Computed values

Crystal; Symmetry; Case; Method; Electronic density of states near the Fermi level (within about 0.4 eV) [states/eV per atom]
Nb6RuIn; Pm-3; neutral Nb-on-Ru antisite, 32-atom cell; LAK; 0.662